Simulation summary

With B2GP-PLYP-D3(BJ)//ωB97X-D3(BJ), we obtain for the dissociative attachment process e + RuI2(CO)4 → I + RuI(CO)4⁻ in the gas phase (remark: not checked against measurements) a thermochemical threshold energy at 0 K of -0.84 eV. Calculations on the reaction Si-CH3 + HCl → Si-Cl + CH4 of one molecule with one Si-CH3 bond in amorphous carbon-doped silicon oxide (SiCOH) with a methyl/Si molar ratio of two thirds (represented by Si27C18O45H54) (for one 1.84 Å Si–C bond selected for low transition-state energy, attacked Si coordinated by 3 O and 1 C, leaving C by 3 H and 1 Si, at 109°, 112° and 112° to the breaking bond) with PBE0-D3(BJ) on r2SCAN+rVV10 geometries (remark: the glass is a bond-switching model) yield a calculated gap of the cell at Γ (before the molecule comes) of 7.97 eV, a calculated gap of the cell at Γ (with the molecule beside it, before it reacts) of 8.08 eV, a calculated gap of the cell at Γ (at the transition state) of 6.38 eV and a calculated gap of the cell at Γ (in the product) of 8.00 eV. With LAK + Landauer transport, we obtain for Sn segregated to the Σ3 (111)[1-10] symmetric tilt GB in body-centred cubic Mo (substitutional at Mo site, 5.82 solute atoms/nm²) (remark: the same calculation in r2SCAN missed its lab check on pure metals' clean boundaries; may not be converged) a specific resistance added to the clean boundary's of 1.31 fΩ m², a specific resistance of 2.11 fΩ m², a mean electron reflection probability of 71.0 % and a Landauer conductance per area of 0.3362 ×10¹⁵ S/m². Calculations on the breaking of the Ga-As bond in a cluster model of GaAs, GaCl2(H2O)-AsH2, on reaction with H3PO4 in the aqueous phase (3 additional explicit waters, etchant concentration 1 mol/L, via initial coordination of the entering group to the metal) with LC-ωPBE-D3(BJ)/SMD//B3LYP-D4 (remark: this method missed its lab check; includes the metal's uptake of water; the metal may hold too few waters) yield a Gibbs energy of the reactant complex relative to the separated reactants (25 °C) of 7.5 kJ/mol, a Gibbs energy of the first transition state relative to the separated reactants (Ga-O forms, 25 °C) of 40.9 kJ/mol, a Gibbs energy of the first intermediate relative to the separated reactants (with the bond whole and a new group other than water on the metal, 25 °C) of -21.3 kJ/mol, a Gibbs energy of the second transition state relative to the separated reactants (2 H transfers, 25 °C) of 24.7 kJ/mol, a Gibbs energy of the second intermediate relative to the separated reactants (with the bond whole and a new group other than water on the metal, 25 °C) of -14.4 kJ/mol and a Gibbs energy of the third transition state relative to the separated reactants (Ga-As breaks, 25 °C) of -0.5 kJ/mol. With transition-state theory on rev-vdW-DF2//r2SCAN+rVV10 (no better than guessing on published processes), we obtain for the initial uptake of bis(cyclopentadienyl)dimethylhafnium after the inhibitor acetylacetone (enol) (100 Pa; a layer with a one-molecule gap in each cell wherever it stays) on adsorbate-free W(110) against non-crystalline Si3N4 with 4.3 NH2 and 4.3 NH per square nanometre (p_precursor = 10 Pa) (remark: this method missed its lab check on sticking probabilities; first steps on ideal surfaces, not a film's selectivity; one patch of a glass that a learned potential made; the limits are for a further step that takes 1 s or no time; the slab has a lower form; this approach missed its lab check on selectivity; uptake on W(110) is rough) a lower limit of log10 of the uptake rate on W(110) over that on Si3N4 (250 °C) of -3.7, a lower limit of log10 of the uptake rate on W(110) over that on Si3N4 (350 °C) of -5.3, a upper limit of log10 of the uptake rate on W(110) over that on Si3N4 (250 °C) of 9.0 and a upper limit of log10 of the uptake rate on W(110) over that on Si3N4 (350 °C) of 7.8. With LAK ΔSCF on r2SCAN geometries, we obtain for an In atom (neighbours O at 2.09, 2.09, 2.12, 2.13 and 2.29 Å; nearest metal Zn at 3.00 Å) in amorphous InGaZnO4 of low density (5.53 g/cm³) (defect-free, quenched sample 1) (remark: not checked against measurements; a learned potential made the glass) a core-level In 3d binding-energy shift (relative to its element's mean in the defect-free film) of 0.15 eV. With HSE06 on r2SCAN geometries, we obtain for a Zn atom (bonded to 4 O; 2.98 Å from the defect) at interstitial H (charge -1; as H on metal; nearest metals In at 1.9 Å, In at 1.9 Å, Ga at 2.7 Å, Zn at 3.0 Å and Zn at 3.0 Å) in amorphous In-Ga-Zn oxide (In:Ga:Zn = 3:1:1) (remark: such values missed their lab check; a learned potential made the glass; usually not the lowest form at this charge; includes a lasting rearrangement of the glass; the sign means little, as η is near 1) a quadrupole coupling C_Q of ⁶⁷Zn of -26.4 MHz. Calculations on the dissociative attachment process e + SbH2Cl → H + SbHCl⁻ in the gas phase with r2SCAN-D4//ωB97X-D3(BJ) (remark: not checked against measurements) yield a thermochemical threshold energy at 0 K of 1.08 eV. With r2SCAN+rVV10//rev-vdW-DF2, we obtain for the bond scission of adsorbed CH2C(C)CH that gives CH2CC* and CH* on Si-terminated MoSi2(112) with the tetragonal crystal structure (remark: the same calculation in rev-vdW-DF2 missed its lab check; the surface itself rearranges) an activation barrier from the adsorbed reactant of 2.21 eV. Calculations on the gas-phase dissociation Ti(iPr)(OMe)3 → Ti(iPr)(OMe)2 + OCH3 with r2SCAN-D4//ωB97X-D3(BJ) (remark: not checked against measurements) yield a bond dissociation energy at 0 K of 4.49 eV. Calculations on Mg on C's site next to interstitial H in C (Fd-3m) (charge +1, Cs but nearly C3v symmetry, local vibrational mode: the only one, mainly a stretch of C-H) with r2SCAN (remark: rough, as the stretch pulls hard on its neighbours) yield a harmonic wavenumber of 4116 cm-1, a harmonic wavenumber (D in place of the defect's H) of 2987 cm-1 and a harmonic wavenumber (¹³C in place of ¹²C at a C 1.01 Å from the defect's H) of 4108 cm-1. Calculations on a C atom (bonded to 3 H and C, and to Ru of the surface) of intact adsorbed acetylacetone (enol) on adsorbate-free Ru(0001) (at a coverage of 0.99/nm²) with PBEsol ΔSCF on r2SCAN+rVV10 geometries (remark: its lab check passed, but had no case like this) yield a core-level C 1s binding energy (from the Fermi level, calibrated to one measured line) of 284.97 eV. Calculations on the etch step (*O)2SiF2 + CF4(g) → (*O)SiF3 + *OCF3 (CF4 breaking the Si-O back bond; once the site has reacted with 1 HF) on amorphous SiO2 surface with a coverage of 4.1 OH/nm² (fourfold-coordinated Si, initially 1.57/1.58 Å from its F neighbors and 1.60/1.61 Å from its O neighbors, 1.61 Å bond dissociates, 1.45 nm² simulation cell) with r2SCAN+rVV10 (remark: one patch of a glass that a learned potential made; one site of one small amorphous model; the surface is metastable, as it has a lower form) yield a length of the new Si-F bond in the product of 1.56 Å and a length of the new O-C bond in the product of 1.34 Å. With HSE06+rVV10 on r2SCAN+rVV10 geometries, we obtain for lone iridium atom on a free-standing one-layer 1T-PtS2 membrane with two S vacancies, one in each face and as near each other as possible (remark: the same calculation in r2SCAN+rVV10 missed its lab check; the empty opening is metastable; a lower state that displaces an atom of the sheet isn't counted) a binding energy (at its deepest site, against the free atom, positive if bound) of 5.53 eV and an energy relative to an adatom on the pristine sheet (at its deepest site) of -2.42 eV. Calculations on gaseous SiFClI (name: chlorofluoroiodosilyl radical) with binary-encounter-Bethe (BEB) theory on Hartree-Fock orbitals with an ωB97M-V threshold (remark: not checked against measurements) yield an electron-impact ionization rate coefficient (Maxwellian electrons, kT = 2 eV) of 3.9e-16 m³/s, an electron-impact ionization rate coefficient (Maxwellian electrons, kT = 3 eV) of 2.9e-15 m³/s, an electron-impact ionization rate coefficient (Maxwellian electrons, kT = 5 eV) of 1.8e-14 m³/s and an electron-impact ionization rate coefficient (Maxwellian electrons, kT = 10 eV) of 8.7e-14 m³/s. Calculations on V_O in amorphous In-Ga-Zn-O (In:Ga:Zn = 2:1:3 at. ratio) (162-atom model no. 7) with DD-PBE0 + transition-state theory with r2SCAN prefactors (remark: a learned potential made the glass; not checked against measurements) yield an activation energy of the defect's diffusivity (charge +2, 100 to 400 °C) of 1.43 eV and a log10 of the diffusivity's Arrhenius prefactor in cm²/s (charge +2, 100 to 400 °C) of -1.0. With ωB97M-V//ωB97X-D3(BJ), we obtain for the gas-phase dissociative electron attachment e⁻ + As(CF3) → As⁻ + CF3 (remark: not checked against measurements) a thermochemical threshold energy at 0 K of 1.61 eV. With ωB97M-V//r2SCAN+rVV10, we obtain for the reaction Ga* + F* + Hhfac(g) → Ga(hfac)* + HF(g) at a top Ga atom (originally bonded to 3 F and 2 O) on fluorinated β-Ga2O3(010), with 11.6 F per nm² (1.37 nm² cell) (remark: not checked against measurements; a state may be metastable; the surface is metastable, as it has a lower form) a reaction energy of the ligand's uptake of -0.74 eV. Calculations on substitutional Au (AuSi) in c-silicon (q = +1) with r2SCAN + T-matrix (remark: not checked against measurements; rough, as its electronic state depends on the k-points; rough, as an atom is too loosely held to be harmonic; sensitive to a small gap between the defect's levels) yield a resonant phonon-scattering frequency of 0.98 THz. Calculations on Fe on Al's site in α-Al2O3 (R-3c) (charge +1, spin 1, about C1 symmetry, nucleus: O with 3 Al at 1.89 to 2.01 Å and 1 Fe at 1.91 Å, 1.91 Å from the atom with the most spin) with HSE06 yield an isotropic ¹⁷O hyperfine coupling a of -0.30 MHz, an axial ¹⁷O hyperfine coupling b (A∥ = a + 2b) of 3.45 MHz, a quadrupole coupling eQVzz/h of ¹⁷O of -4.30 MHz, a field-gradient asymmetry η of 0.78, a net spin on the atom (in its Voronoi cell) of -0.015 electrons and a net p spin on the atom (in its PAW sphere) of -0.018 electrons. With harmonic transition-state theory on rev-vdW-DF2, we obtain for SiF2CH3* dissociation to CH3* + SiF2* on TaSi2(10-12)-Si (remark: this method missed its lab check on barriers) a log10 of the forward rate constant in s⁻¹ (200 °C) of 5.3, a log10 of the forward rate constant in s⁻¹ (300 °C) of 6.5, a log10 of the forward rate constant in s⁻¹ (400 °C) of 7.4 and a log10 of the backward rate constant in s⁻¹ (300 °C, per site at unit coverages) of 7.6. Calculations on the substitutional Cu-In pair (both on Ag sites) in silver (Ag) (Fm-3m) (108-site supercell, pair separation 5.02 Å, lattice-site separation 5.03 Å, 2 common host neighbors) with PBEsol on rescaled r2SCAN geometries (remark: the same calculation in r2SCAN missed its lab check on indium's pairs in Cu and Ag) yield a binding energy (positive if they attract) of 0.003 eV. With r2SCAN ΔSCF on r2SCAN+rVV10 geometries, we obtain for a surface Ru atom (bonded to 6 Al and 4 Ru, and to O of the adsorbate; level with the adsorbate-free surface's top heavy atom) beside intact adsorbed Ti(OMe)4 on bare, unpassivated (110) RuAl (at a coverage of 1.00/nm²) (remark: its lab check passed, but had no case like this) a core-level Ru 3d5/2 binding-energy shift (relative to the substrate's own line) of 0.18 eV, an initial-state part of the Ru 3d5/2 shift (relative to the substrate's own line) of 0.27 eV and a final-state (screening) part of the Ru 3d5/2 shift (relative to the substrate's own line) of -0.09 eV. With r2SCAN+rVV10, we obtain for wurtzite GaN with 4.17% Sr and 4.17% Si on the cation sublattice (zero stress, single Ga44Sr2Si2N48 SQS, monodomain state) (remark: not checked against measurements) an elastic constant C11 of 336 GPa, an elastic constant C12 of 132 GPa, an elastic constant C13 of 102 GPa, an elastic constant C33 of 372 GPa and an elastic constant C44 of 89 GPa.